Relaxed structures from a DFT study of a Ge dangling bond (backed by three Ge) near the interface of GeO2 on Ge(111)

They can include metastable forms and reference structures, such as a clean host or a free molecule. Learned potentials proposed many of the starting structures, and made any amorphous part.

A periodic cell (Ge119H3O64, charge -1), relaxed in HSE06:
186
Lattice="12.0419 0 0 -2.007 10.4286 0 0.332 0.7601 27.855" pbc="T T T"
Ge 4.109 7.26 0.342
Ge 4.245 0.197 0.845
Ge 6.183 3.741 0.845
Ge 11.917 0.294 1.017
Ge 2.104 3.67 0.973
Ge 0.028 7.134 1.011
Ge 8.094 0.224 1.199
Ge 10.094 3.757 1.168
Ge 8.132 7.248 1.233
Ge 0.038 9.556 1.482
Ge 4.159 2.531 1.637
Ge 2.216 6.096 1.561
Ge 5.967 6.113 1.575
Ge 0.081 2.583 1.833
Ge 4.095 9.324 1.755
Ge 8.077 2.575 1.86
Ge 10.105 6.052 1.987
Ge 8.063 9.524 2.051
Ge 4.133 2.546 4.125
Ge 2.09 6.028 4.061
Ge 6.097 6.023 4.081
Ge 0.08 9.534 4.05
Ge 4.1 9.504 4.202
Ge 0.093 2.567 4.269
Ge 8.093 2.592 4.295
Ge 10.123 6.022 4.395
Ge 8.104 9.511 4.439
Ge 4.085 4.876 4.933
Ge 2.115 1.391 4.988
Ge 6.091 1.387 5.04
Ge 2.063 8.339 4.951
Ge 10.108 1.437 5.096
Ge 0.136 4.882 5.061
Ge 8.048 4.91 5.088
Ge 6.059 8.296 5.057
Ge 10.161 8.373 5.093
Ge 4.084 4.864 7.4
Ge 2.072 8.34 7.438
Ge 2.109 1.392 7.466
Ge 6.104 1.406 7.487
Ge 10.112 1.432 7.525
Ge 0.119 4.864 7.503
Ge 8.066 4.895 7.537
Ge 6.078 8.315 7.505
Ge 10.139 8.358 7.551
Ge 4.106 0.23 8.278
Ge 12.118 0.265 8.31
Ge 2.121 3.707 8.323
Ge 6.043 3.722 8.317
Ge 10.105 3.761 8.294
Ge 0.096 7.169 8.326
Ge 4.058 7.151 8.292
Ge 6.099 10.649 8.279
Ge 8.088 7.207 8.367
Ge 10.1 3.768 10.73
Ge 2.129 10.662 10.727
Ge 6.117 10.653 10.724
Ge 2.136 3.718 10.799
Ge 6.03 3.718 10.776
Ge 4.075 7.135 10.759
Ge 0.095 7.154 10.769
Ge 8.071 7.198 10.844
Ge 10.11 10.704 10.757
Ge 8.07 2.568 11.44
Ge 0.096 9.506 11.428
Ge 0.069 2.623 11.523
Ge 4.119 9.456 11.515
Ge 10.1 6.062 11.626
Ge 8.11 9.535 11.635
Ge 4.083 2.495 11.711
Ge 2.083 6.025 11.699
Ge 6.045 6.004 11.696
Ge 8.076 2.597 13.843
Ge 0.103 9.479 13.822
Ge 0.068 2.654 13.955
Ge 4.174 9.431 13.95
Ge 10.064 6.047 14.087
Ge 8.127 9.545 14.118
Ge 4.073 2.419 14.234
Ge 6.017 5.935 14.204
Ge 2.037 6.062 14.203
Ge 1.912 1.284 14.736
Ge 10.071 1.524 14.665
Ge 6.227 1.283 14.751
Ge 8.084 4.818 14.814
Ge 10.192 8.399 14.771
Ge 2.097 8.479 14.79
Ge 6.156 8.292 14.889
Ge 3.943 4.727 15.041
Ge -0.008 4.913 14.952
O 9.925 2.117 16.346
H 8.242 4.65 16.322
O 6.834 0.758 16.353
O 1.271 1.049 16.397
O 10.614 8.582 16.512
O 2.061 9.025 16.511
O 6.448 8.291 16.666
O 3.737 4.333 16.77
O 4.003 7.216 17.309
Ge -1.294 10.109 17.335
Ge 0.215 5.275 17.396
O 1.334 6.608 17.488
O 6.272 5.632 17.712
Ge 5.655 7.261 17.825
Ge 2.451 7.876 17.77
Ge 10.171 1.472 17.929
O 9.128 10.45 17.905
Ge 6.987 1.278 17.991
O 6.343 2.895 18.009
O 1.177 3.996 18.146
Ge 2.907 3.863 18.21
O 10.892 5.833 18.337
O 3.218 2.175 18.519
O 8.602 1.177 18.621
O -0.132 9.994 18.63
O 11.024 2.701 18.817
Ge 6.813 4.37 18.784
O 8.54 4.428 18.914
O 4.059 10.583 18.913
O 8.593 7.234 19.308
Ge 9.545 5.767 19.413
O 2.472 8.398 19.421
Ge 2.459 0.958 19.52
O 3.516 4.844 19.531
O 5.842 7.814 19.459
Ge 3.091 9.866 20.142
Ge 7.366 7.958 20.32
Ge 11.765 2.545 20.39
O 6.158 4.362 20.398
O 7.668 9.658 20.414
O 1.114 1.515 20.452
O 1.73 10.859 20.571
Ge 4.509 4.592 20.933
O 0.268 4.06 21.021
O 9.965 5.591 21.08
O 10.459 1.899 21.345
O 4.028 9.601 21.566
O 0.451 6.735 21.721
O 7.233 7.111 21.843
Ge 7.899 10.734 21.756
O 3.963 3.242 21.884
Ge -0.573 5.309 21.922
O 4.551 6.016 21.919
O 0.228 9.513 22.606
O 9.22 10 22.622
O 6.414 10.868 22.641
Ge 5.892 6.632 22.857
Ge 0.815 7.903 22.947
Ge 3.898 9.026 23.209
O 2.512 7.972 23.28
O 2.086 1.813 23.384
H 11.193 4.927 23.353
Ge 3.387 2.964 23.5
H 8.595 0.669 23.564
O 5.269 8.049 23.646
O 6.375 5.403 24.028
Ge 0.047 10.602 23.962
O 2.753 4.428 24.201
Ge 9.171 9.805 24.335
O -0.107 7.453 24.358
O 3.973 10.315 24.383
O 4.646 2.37 24.56
O 8.785 8.141 24.568
O -1.337 10.298 24.944
O 7.975 10.888 24.988
O 1.306 10.318 25.132
Ge 4.797 0.78 25.304
O 9.965 3.107 25.778
Ge 2.913 5.06 25.818
Ge 6.179 5.468 25.781
O -0.157 5.122 25.929
O 9.215 5.769 25.894
O 2.141 6.615 25.908
Ge 0.413 6.767 25.858
Ge 8.492 7.333 26.066
O 4.518 5.526 26.236
O 6.787 7.033 26.258
Ge 10.107 1.484 26.4
Ge 10.335 4.611 26.603
O 6.823 4.287 26.904
O 5.144 0.959 26.977
O 2.362 3.991 27.067
O -0.129 7.787 27.133
O 11.649 1.315 27.197
O 8.693 1.014 27.285
O 8.923 8.37 27.373

A periodic cell (Ge238H7O128, charge +1), relaxed in HSE06:
373
Lattice="10.0349 10.4286 0 -14.0489 10.4286 0 0.332 0.7601 27.855" pbc="T T T"
Ge -9.847 10.607 0.798
Ge 2.155 10.635 0.772
Ge -7.871 14.056 0.814
Ge 4.175 14.103 0.805
Ge 2.1 3.567 0.942
Ge -7.938 7.204 0.864
Ge 0.083 14.041 0.941
Ge -0.12 0.281 0.982
Ge -0.056 7.164 0.975
Ge -2.151 10.722 0.988
Ge -2.012 17.564 0.982
Ge -1.948 3.736 1.12
Ge -3.946 14.165 1.126
Ge -3.879 7.256 1.21
Ge -5.915 10.642 1.175
Ge 6.16 10.663 1.176
Ge -5.836 17.707 1.234
Ge 4.113 7.149 1.288
Ge -12.011 9.54 1.49
Ge 0.011 9.559 1.493
Ge -5.946 6.016 1.623
Ge 2.019 5.962 1.599
Ge 2.153 12.949 1.633
Ge 0.095 16.437 1.604
Ge -9.889 12.92 1.657
Ge -7.861 16.39 1.654
Ge 0.062 2.558 1.831
Ge -7.949 9.45 1.804
Ge 4.085 9.522 1.785
Ge -1.931 12.995 1.838
Ge -5.936 12.982 1.861
Ge 6.087 13.002 1.862
Ge -1.946 6.011 1.991
Ge -3.917 16.438 2
Ge -3.957 9.512 2.058
Ge 8.1 9.528 2.076
Ge -5.939 6.009 4.12
Ge 2.093 6.02 4.135
Ge -11.963 9.521 4.058
Ge 0.067 9.53 4.06
Ge -9.919 12.948 4.143
Ge 2.117 12.961 4.124
Ge 0.079 16.443 4.097
Ge -7.943 9.49 4.245
Ge -7.94 16.436 4.18
Ge 0.098 2.548 4.266
Ge 4.1 9.488 4.269
Ge -5.949 12.997 4.295
Ge -1.914 12.982 4.271
Ge 6.096 13.009 4.295
Ge -1.923 6.016 4.396
Ge -3.932 9.505 4.444
Ge -3.916 16.442 4.404
Ge 8.122 9.512 4.46
Ge 2.086 15.29 4.945
Ge 4.094 4.846 4.962
Ge -9.979 8.332 4.97
Ge 2.051 8.345 4.975
Ge -11.931 11.805 5.004
Ge 0.111 11.815 5
Ge 4.093 11.833 5.047
Ge -3.979 4.893 5.106
Ge 0.117 4.859 5.074
Ge -5.962 8.293 5.074
Ge 6.09 8.304 5.085
Ge -1.877 8.364 5.104
Ge -7.944 11.811 5.058
Ge -3.928 11.857 5.108
Ge 8.112 11.866 5.113
Ge -5.959 15.303 5.119
Ge -1.868 15.294 5.077
Ge -3.872 18.791 5.11
Ge 4.086 4.857 7.432
Ge 2.078 15.287 7.414
Ge 0.126 4.86 7.519
Ge -9.968 8.332 7.457
Ge -5.962 8.309 7.521
Ge 2.075 8.335 7.467
Ge 6.082 8.313 7.536
Ge -11.939 11.812 7.482
Ge -7.94 11.826 7.503
Ge 0.102 11.815 7.479
Ge 4.101 11.826 7.499
Ge -3.933 11.852 7.535
Ge 8.113 11.857 7.539
Ge -1.882 15.287 7.516
Ge -3.972 4.89 7.551
Ge -1.903 8.351 7.562
Ge -5.977 15.315 7.565
Ge -3.905 18.779 7.567
Ge 0.085 0.258 8.323
Ge 2.126 3.699 8.337
Ge -1.928 3.758 8.301
Ge -7.974 7.148 8.303
Ge 0.1 7.165 8.336
Ge 4.068 7.15 8.308
Ge -5.931 10.646 8.289
Ge -9.933 10.655 8.287
Ge -1.923 10.687 8.319
Ge 2.107 10.661 8.286
Ge 6.112 10.654 8.291
Ge -7.993 14.143 8.332
Ge 0.123 14.132 8.334
Ge 4.046 14.15 8.322
Ge -3.927 14.18 8.304
Ge -1.902 17.591 8.338
Ge -3.944 7.203 8.378
Ge -5.946 17.63 8.382
Ge -1.936 3.769 10.737
Ge -9.909 10.661 10.735
Ge -5.919 10.651 10.733
Ge 2.133 10.663 10.735
Ge 6.124 10.654 10.735
Ge -3.945 14.195 10.739
Ge 2.137 3.718 10.813
Ge -7.965 7.136 10.771
Ge 4.078 7.137 10.776
Ge 0.099 7.152 10.78
Ge -1.929 10.698 10.766
Ge 10.114 10.698 10.77
Ge -8.016 14.143 10.79
Ge 0.131 14.147 10.809
Ge 4.026 14.142 10.782
Ge -1.908 17.579 10.78
Ge -3.967 7.197 10.855
Ge -5.974 17.625 10.859
Ge -11.934 9.504 11.43
Ge 0.107 9.506 11.428
Ge -5.965 12.999 11.439
Ge 6.077 13.003 11.438
Ge 0.077 2.62 11.525
Ge -7.91 9.461 11.517
Ge 4.132 9.464 11.515
Ge -1.929 13.048 11.523
Ge -1.932 6.063 11.634
Ge -3.922 9.536 11.647
Ge 8.12 9.536 11.649
Ge -3.938 16.489 11.634
Ge -5.987 6.005 11.698
Ge 2.09 6.028 11.708
Ge -9.957 12.924 11.718
Ge 2.086 12.927 11.716
Ge -7.993 16.433 11.703
Ge 0.084 16.456 11.707
Ge -11.94 9.481 13.822
Ge 0.102 9.482 13.82
Ge -5.974 13.029 13.84
Ge 6.069 13.031 13.839
Ge 4.176 9.44 13.948
Ge 0.073 2.655 13.954
Ge -7.867 9.439 13.95
Ge -1.935 13.084 13.953
Ge -1.977 6.046 14.095
Ge 8.127 9.55 14.135
Ge -3.914 9.551 14.131
Ge -3.985 16.473 14.094
Ge -6.022 5.939 14.205
Ge 2.03 6.071 14.212
Ge -9.976 12.856 14.243
Ge 2.067 12.857 14.239
Ge -8.03 16.368 14.211
Ge 0.023 16.5 14.211
Ge -12.127 11.716 14.735
Ge -7.814 11.722 14.748
Ge -0.084 11.718 14.732
Ge 4.228 11.723 14.746
Ge -3.97 11.963 14.665
Ge 8.072 11.963 14.666
Ge -3.951 4.822 14.813
Ge -1.843 8.402 14.77
Ge -9.935 8.491 14.784
Ge 2.108 8.493 14.781
Ge -5.958 15.249 14.813
Ge -3.849 18.828 14.77
Ge -5.882 8.296 14.89
Ge 6.158 8.297 14.894
Ge 3.946 4.739 15.036
Ge -0.002 4.911 14.954
Ge 1.939 15.17 15.032
Ge -2.009 15.34 14.954
H -3.801 4.654 16.32
O -7.183 11.225 16.344
O 4.86 11.222 16.341
O -4.112 12.569 16.338
O 7.931 12.566 16.34
H -5.807 15.08 16.32
O -12.777 11.484 16.388
O -0.732 11.488 16.386
O -1.42 8.594 16.505
O -9.938 9.054 16.497
O 2.112 9.058 16.493
O -3.424 19.018 16.506
O -5.612 8.285 16.665
O 6.419 8.289 16.671
O 3.736 4.323 16.756
O 1.732 14.754 16.753
O -8.053 7.185 17.306
O 3.981 7.175 17.313
Ge -1.294 10.122 17.33
Ge -3.301 20.545 17.331
Ge 0.216 5.292 17.393
O 1.28 6.673 17.397
Ge -1.791 15.719 17.394
O -0.711 17.087 17.404
O -5.773 5.617 17.699
Ge 2.443 7.884 17.748
O -7.78 16.044 17.694
Ge -6.401 7.242 17.82
Ge 5.635 7.238 17.822
Ge -9.595 7.881 17.751
O -2.917 10.464 17.887
O 9.122 10.454 17.884
Ge -3.871 11.922 17.922
Ge 8.171 11.914 17.922
Ge -7.056 11.709 17.997
Ge 4.985 11.709 17.993
O -7.74 13.308 18.063
O 4.305 13.309 18.052
Ge 2.922 3.87 18.21
O 1.196 4.053 18.174
Ge 0.913 14.299 18.204
O -0.813 14.471 18.164
O -1.153 5.84 18.329
O -3.152 16.276 18.337
O -10.841 12.607 18.503
O 1.207 12.609 18.502
O -12.178 10.002 18.628
O -0.135 10.006 18.625
O -5.437 11.639 18.622
O 6.603 11.636 18.621
O -0.987 2.7 18.809
O -3 13.142 18.806
Ge -7.234 14.798 18.784
Ge 4.805 14.795 18.786
O -3.5 4.418 18.891
O -7.952 10.536 18.885
O 4.086 10.539 18.883
O -5.504 14.849 18.88
O -3.463 7.224 19.298
O -5.47 17.651 19.303
Ge -2.504 5.762 19.398
O -9.587 8.392 19.406
O 2.449 8.395 19.403
Ge -4.509 16.19 19.399
O 3.549 4.844 19.529
O -6.217 7.785 19.458
O 5.822 7.773 19.463
Ge -11.584 11.391 19.515
Ge 0.457 11.397 19.512
O 1.535 15.278 19.52
Ge -8.945 9.856 20.116
Ge 3.091 9.859 20.112
Ge 7.35 7.95 20.307
Ge -4.689 7.954 20.303
Ge -0.263 2.543 20.39
O -4.392 9.657 20.371
O 7.637 9.655 20.369
Ge -2.271 12.985 20.385
O -7.86 14.84 20.412
O 4.17 14.825 20.411
O 1.135 1.524 20.469
O -0.875 11.961 20.46
O -10.289 10.868 20.551
O 1.747 10.87 20.552
Ge -9.515 15.036 20.935
Ge 2.515 15.031 20.929
O 0.271 4.057 21.033
O -1.733 14.497 21.032
O -2.086 5.584 21.066
O -4.097 16.006 21.067
O -3.581 12.328 21.33
O 8.462 12.318 21.337
O -8.016 9.573 21.546
O 4.021 9.57 21.54
O 0.44 6.745 21.701
Ge -4.16 10.737 21.707
Ge 7.875 10.728 21.709
O -1.583 17.195 21.701
Ge -0.582 5.314 21.905
O 4.547 6.023 21.939
O -4.819 7.143 21.851
O -10.055 13.685 21.898
O 1.964 13.678 21.883
Ge -2.589 15.752 21.905
O 2.533 16.446 21.932
O -6.824 17.578 21.861
O 0.218 9.531 22.59
O -2.851 9.978 22.582
O 9.18 9.955 22.577
O -5.646 10.87 22.591
O 6.391 10.87 22.594
O -1.779 19.982 22.597
Ge -6.16 6.652 22.851
Ge 5.881 6.665 22.861
Ge 0.801 7.917 22.919
Ge -1.209 18.361 22.92
Ge -8.159 9.027 23.191
Ge 3.878 9.032 23.187
H -0.856 4.952 23.342
O -9.554 7.987 23.296
O 2.487 7.987 23.305
H -2.856 15.39 23.344
O -11.963 12.29 23.412
O 0.058 12.263 23.388
H 6.556 11.147 23.503
H -5.482 11.152 23.5
Ge -10.646 13.426 23.507
Ge 1.363 13.411 23.487
O -6.8 8.048 23.668
O 5.241 8.063 23.671
Ge 0.018 10.616 23.945
O -5.674 5.431 24.04
Ge -12.008 10.637 23.954
O -7.69 15.892 24.074
O 2.81 4.486 24.208
O 0.742 14.885 24.19
O -0.12 7.46 24.338
Ge -2.902 9.796 24.289
O 3.942 10.34 24.348
O -2.122 17.914 24.346
Ge -4.898 20.222 24.286
O -8.093 10.327 24.36
O -3.308 8.138 24.553
O -9.409 12.829 24.597
O 2.602 12.829 24.587
O -5.289 18.563 24.573
O -1.372 10.289 24.914
O -3.376 20.743 24.906
O -4.087 10.885 24.958
O 7.957 10.874 24.959
O 1.263 10.341 25.138
O -10.771 10.355 25.152
Ge -9.267 11.217 25.284
Ge 2.758 11.217 25.268
O -2.083 3.099 25.749
Ge 2.93 5.104 25.826
Ge -5.885 5.475 25.78
Ge 0.398 6.775 25.829
O -4.104 13.536 25.759
Ge 0.901 15.495 25.808
Ge -7.902 15.956 25.812
Ge -1.599 17.207 25.826
O -0.154 5.124 25.922
O -2.838 5.773 25.887
O -2.179 15.563 25.892
O -4.875 16.2 25.935
O 0.125 17.048 25.947
O 2.122 6.639 25.971
Ge -3.571 7.334 26.051
Ge -5.568 17.779 26.078
O 4.5 5.627 26.33
O -5.264 7.018 26.322
O 2.5 15.939 26.285
Ge -3.948 11.907 26.359
Ge 8.107 11.901 26.354
O -7.267 17.489 26.365
Ge -1.713 4.607 26.559
Ge -3.718 15.04 26.566
O -7.266 14.714 26.886
O 4.811 14.696 26.88
O 2.376 3.982 27.037
O -8.893 11.345 26.968
O 3.136 11.326 26.955
O 0.33 14.406 27.042
O -0.169 7.787 27.11
O -2.162 18.202 27.12
O -0.396 1.314 27.177
H -7.623 8.12 27.203
O -2.412 11.75 27.177
O -5.355 11.433 27.267
O 6.702 11.431 27.269
O -3.114 8.37 27.357
O -5.106 18.822 27.377

A periodic cell (Ge238H7O128, net moment 1 μB), relaxed in HSE06:
373
Lattice="10.0349 10.4286 0 -14.0489 10.4286 0 0.332 0.7601 27.855" pbc="T T T"
Ge 4.11 7.185 0.835
Ge -9.85 10.626 0.806
Ge 2.189 10.625 0.798
Ge -7.867 14.104 0.825
Ge 4.175 14.102 0.821
Ge 2.094 3.611 0.95
Ge -7.94 7.209 0.877
Ge -0.13 0.284 0.996
Ge -0.019 7.141 0.985
Ge -2.136 10.715 0.996
Ge 0.086 14.041 0.953
Ge -2.02 17.571 0.993
Ge -1.947 3.739 1.135
Ge -3.951 14.169 1.14
Ge -3.872 7.259 1.222
Ge -5.915 10.653 1.183
Ge 6.126 10.652 1.179
Ge -5.875 17.687 1.229
Ge -12.014 9.548 1.491
Ge 0.027 9.547 1.487
Ge -5.944 6.019 1.628
Ge 2.093 6.008 1.595
Ge -9.89 12.945 1.644
Ge 2.153 12.943 1.641
Ge -7.945 16.444 1.633
Ge 0.089 16.44 1.61
Ge 0.072 2.565 1.834
Ge 4.09 9.445 1.775
Ge -7.952 9.459 1.805
Ge -1.933 12.994 1.839
Ge -5.949 12.993 1.864
Ge 6.091 12.993 1.865
Ge -1.932 6.02 1.994
Ge -3.935 16.449 1.999
Ge -3.956 9.518 2.062
Ge 8.084 9.519 2.062
Ge -5.94 6.009 4.125
Ge 2.083 6.016 4.101
Ge -11.967 9.525 4.06
Ge 0.074 9.525 4.056
Ge -9.922 12.959 4.133
Ge 2.121 12.959 4.131
Ge -7.942 16.436 4.136
Ge 0.077 16.444 4.103
Ge -7.944 9.496 4.247
Ge 4.099 9.491 4.234
Ge 0.093 2.554 4.269
Ge -5.95 13.005 4.299
Ge -1.914 12.982 4.273
Ge 6.091 13.005 4.298
Ge -1.921 6.013 4.4
Ge -3.931 9.506 4.448
Ge 8.111 9.508 4.449
Ge -3.924 16.442 4.404
Ge 4.09 4.861 4.945
Ge 2.084 15.289 4.947
Ge -9.981 8.336 4.968
Ge 2.062 8.336 4.961
Ge -11.932 11.812 4.998
Ge 0.111 11.811 4.997
Ge 4.093 11.817 5.048
Ge -3.978 4.891 5.105
Ge 0.127 4.866 5.075
Ge -5.963 8.296 5.073
Ge 6.078 8.296 5.07
Ge -1.873 8.363 5.101
Ge -7.949 11.819 5.053
Ge -3.931 11.859 5.107
Ge 8.11 11.861 5.107
Ge -5.978 15.316 5.113
Ge -1.874 15.296 5.075
Ge -3.881 18.793 5.103
Ge 4.083 4.859 7.414
Ge 2.077 15.288 7.415
Ge 0.12 4.858 7.516
Ge -9.969 8.334 7.456
Ge -5.962 8.311 7.521
Ge 2.073 8.334 7.451
Ge 6.079 8.312 7.52
Ge -11.941 11.815 7.477
Ge -7.942 11.83 7.499
Ge 0.102 11.814 7.476
Ge 4.1 11.829 7.497
Ge -3.933 11.854 7.535
Ge 8.109 11.855 7.534
Ge -1.885 15.287 7.515
Ge -3.973 4.889 7.551
Ge -1.902 8.351 7.559
Ge -5.977 15.315 7.558
Ge -3.909 18.78 7.561
Ge 0.084 0.259 8.318
Ge 2.126 3.704 8.331
Ge -1.929 3.756 8.302
Ge -7.975 7.15 8.302
Ge 0.102 7.165 8.332
Ge 4.066 7.15 8.3
Ge -5.933 10.649 8.287
Ge 6.109 10.65 8.286
Ge -9.935 10.658 8.283
Ge -1.923 10.687 8.317
Ge 2.107 10.657 8.282
Ge -7.997 14.148 8.326
Ge 0.121 14.131 8.331
Ge 4.045 14.148 8.325
Ge -3.932 14.183 8.303
Ge -1.906 17.593 8.334
Ge -3.944 7.203 8.375
Ge -5.952 17.632 8.375
Ge -1.94 3.767 10.736
Ge -9.91 10.663 10.732
Ge -5.92 10.653 10.731
Ge 2.131 10.662 10.73
Ge 6.122 10.653 10.73
Ge -3.945 14.195 10.737
Ge 2.136 3.718 10.806
Ge -7.965 7.137 10.769
Ge 4.076 7.137 10.768
Ge 0.098 7.152 10.775
Ge -1.929 10.699 10.765
Ge 10.113 10.699 10.765
Ge -8.018 14.144 10.784
Ge 0.129 14.147 10.806
Ge 4.025 14.144 10.783
Ge -1.91 17.58 10.776
Ge -3.968 7.198 10.853
Ge -5.975 17.627 10.853
Ge -11.935 9.506 11.428
Ge 0.107 9.506 11.429
Ge -5.968 13.001 11.439
Ge 6.074 13.001 11.439
Ge 0.076 2.621 11.522
Ge -7.911 9.462 11.515
Ge 4.131 9.462 11.513
Ge -1.929 13.049 11.524
Ge -1.932 6.062 11.631
Ge -3.923 9.536 11.644
Ge 8.119 9.536 11.645
Ge -3.94 16.49 11.63
Ge -5.987 6.006 11.698
Ge 2.09 6.029 11.703
Ge -9.958 12.926 11.715
Ge 2.084 12.926 11.714
Ge -7.995 16.434 11.698
Ge 0.083 16.457 11.703
Ge -11.94 9.482 13.82
Ge 0.102 9.482 13.821
Ge -5.974 13.03 13.84
Ge 6.068 13.03 13.84
Ge -7.867 9.439 13.949
Ge 4.175 9.44 13.946
Ge 0.072 2.656 13.952
Ge -1.934 13.084 13.953
Ge -1.977 6.046 14.092
Ge -3.914 9.551 14.129
Ge 8.127 9.55 14.129
Ge -3.985 16.474 14.091
Ge -6.022 5.94 14.206
Ge 2.032 6.071 14.207
Ge -9.976 12.856 14.239
Ge 2.066 12.856 14.238
Ge -8.03 16.369 14.206
Ge 0.025 16.5 14.207
Ge -12.127 11.717 14.734
Ge -7.815 11.722 14.748
Ge -0.085 11.718 14.734
Ge 4.227 11.722 14.747
Ge -3.97 11.963 14.665
Ge 8.072 11.963 14.664
Ge -3.951 4.823 14.814
Ge -1.842 8.402 14.77
Ge -9.935 8.491 14.784
Ge 2.108 8.491 14.784
Ge -5.959 15.251 14.813
Ge -3.85 18.829 14.768
Ge -5.881 8.297 14.891
Ge 6.159 8.297 14.891
Ge 3.947 4.739 15.035
Ge -0.001 4.913 14.952
Ge 1.94 15.169 15.033
Ge -2.008 15.343 14.952
H -3.8 4.655 16.321
O -7.187 11.217 16.346
O 4.854 11.214 16.344
O -4.112 12.564 16.342
O 7.93 12.563 16.341
H -5.808 15.083 16.32
O -12.776 11.485 16.389
O -0.733 11.487 16.389
O -1.42 8.593 16.508
O -9.942 9.05 16.499
O 2.106 9.053 16.498
O -3.425 19.018 16.506
O -5.609 8.287 16.668
O 6.424 8.289 16.669
O 3.738 4.327 16.758
O 1.731 14.758 16.756
O -8.05 7.19 17.309
O 3.986 7.182 17.316
Ge -1.292 10.12 17.331
Ge -3.3 20.545 17.33
Ge 0.216 5.29 17.392
O 1.287 6.665 17.421
Ge -1.791 15.718 17.392
O -0.707 17.083 17.422
O -5.77 5.62 17.704
O -7.778 16.048 17.7
Ge -6.398 7.245 17.822
Ge 5.64 7.244 17.823
Ge -9.593 7.882 17.754
Ge 2.446 7.884 17.755
O -2.913 10.461 17.895
O 9.126 10.455 17.889
Ge -3.87 11.917 17.925
Ge 8.172 11.913 17.923
Ge -7.056 11.709 17.995
Ge 4.986 11.708 17.992
O -7.73 13.312 18.05
O 4.312 13.312 18.044
Ge 2.921 3.87 18.208
O 1.194 4.043 18.166
Ge 0.911 14.3 18.205
O -0.816 14.466 18.162
O -1.155 5.835 18.328
O -3.155 16.272 18.334
O -10.838 12.607 18.505
O 1.208 12.611 18.506
O -12.175 10.001 18.626
O -0.13 10.004 18.625
O -5.437 11.631 18.623
O 6.604 11.631 18.621
O -0.992 2.703 18.809
O -3.005 13.139 18.812
Ge -7.234 14.798 18.785
Ge 4.805 14.795 18.787
O -3.501 4.417 18.9
O -7.957 10.547 18.892
O 4.084 10.548 18.891
O -5.505 14.852 18.891
O -3.46 7.222 19.303
O -5.465 17.656 19.305
Ge -2.502 5.76 19.403
O -9.583 8.395 19.409
O 2.457 8.398 19.409
Ge -4.507 16.193 19.402
O 3.543 4.844 19.528
O -6.213 7.789 19.461
O 5.828 7.784 19.462
Ge -11.584 11.392 19.514
Ge 0.459 11.396 19.514
O 1.531 15.28 19.523
Ge -8.946 9.86 20.122
Ge 3.095 9.862 20.122
Ge -4.686 7.951 20.31
Ge 7.355 7.953 20.311
Ge -0.264 2.545 20.388
O -4.388 9.653 20.383
O 7.644 9.657 20.384
Ge -2.273 12.979 20.389
O -7.867 14.826 20.41
O 4.165 14.816 20.41
O 1.131 1.522 20.463
O -0.878 11.954 20.458
O -10.294 10.868 20.555
O 1.747 10.871 20.556
Ge -9.521 15.031 20.935
Ge 2.511 15.029 20.932
O 0.274 4.058 21.03
O -1.735 14.491 21.034
O -2.081 5.584 21.07
O -4.091 16.011 21.07
O -3.582 12.323 21.336
O 8.46 12.322 21.335
O 4.026 9.581 21.549
O -8.016 9.58 21.551
O 0.444 6.744 21.706
Ge -4.154 10.731 21.721
Ge 7.881 10.733 21.723
O -1.572 17.181 21.709
Ge -0.576 5.313 21.909
O 4.547 6.021 21.933
O -4.816 7.132 21.852
O -10.063 13.68 21.894
O 1.956 13.678 21.883
Ge -2.587 15.745 21.912
O 2.537 16.445 21.933
O -6.822 17.565 21.855
O 0.224 9.528 22.594
O -2.844 9.976 22.593
O 9.191 9.971 22.591
O -5.64 10.865 22.606
O 6.398 10.877 22.61
O -1.779 19.965 22.598
Ge -6.156 6.647 22.857
Ge 5.885 6.654 22.86
Ge 0.806 7.914 22.927
Ge -1.202 18.349 22.93
Ge -8.154 9.027 23.196
Ge 3.886 9.031 23.195
H -0.848 4.945 23.345
O -9.545 7.982 23.294
O 2.497 7.982 23.295
H -2.862 15.38 23.348
O -11.963 12.272 23.398
O 0.062 12.258 23.391
H -5.473 11.133 23.518
H 6.57 11.135 23.524
Ge -10.653 13.415 23.504
Ge 1.366 13.407 23.492
O -6.792 8.049 23.664
O 5.252 8.06 23.663
O -5.672 5.427 24.046
Ge -12.006 10.624 23.953
Ge 0.027 10.612 23.951
O -7.685 15.87 24.057
O 2.785 4.465 24.203
O 0.745 14.878 24.198
O -0.116 7.462 24.343
Ge -2.893 9.793 24.302
Ge -4.893 20.224 24.301
O -8.086 10.324 24.366
O 3.951 10.332 24.36
O -2.117 17.9 24.351
O -3.3 8.136 24.562
O -9.411 12.82 24.589
O 2.614 12.82 24.575
O -5.28 18.563 24.568
O -1.362 10.287 24.921
O -3.366 20.736 24.916
O -4.08 10.884 24.967
O 7.963 10.878 24.968
O -10.761 10.341 25.143
O 1.275 10.336 25.138
Ge -9.265 11.213 25.288
Ge 2.767 11.216 25.28
O -2.082 3.102 25.757
Ge 2.921 5.087 25.821
Ge -5.88 5.474 25.79
Ge 0.401 6.772 25.837
O -4.091 13.532 25.764
Ge 0.903 15.493 25.816
Ge -7.892 15.932 25.8
Ge -1.596 17.202 25.839
O -0.16 5.123 25.914
O -2.841 5.77 25.898
O 2.127 6.63 25.948
O -2.171 15.558 25.911
O -4.858 16.195 25.913
O 0.13 17.047 25.945
Ge -3.568 7.333 26.062
Ge -5.564 17.769 26.07
O 4.505 5.583 26.295
O -5.265 7.022 26.318
O 2.502 15.943 26.282
O -7.265 17.477 26.325
Ge -3.94 11.905 26.372
Ge 8.102 11.905 26.369
Ge -1.711 4.607 26.573
Ge -3.717 15.038 26.577
O -7.25 14.712 26.892
O 4.811 14.699 26.891
O 2.365 3.983 27.045
O -8.898 11.342 26.971
O 3.135 11.356 26.961
O -0.164 7.779 27.119
O 0.336 14.406 27.051
O -2.153 18.21 27.123
O -0.397 1.313 27.183
H -7.625 8.12 27.215
O -2.403 11.741 27.183
O -5.35 11.434 27.274
O 6.692 11.436 27.27
O -3.118 8.375 27.364
O -5.107 18.804 27.374
